Bi₂Sr₅Te₂ (space group #4) / r2SCAN+rVV10 / bulk modulus K 33 GPa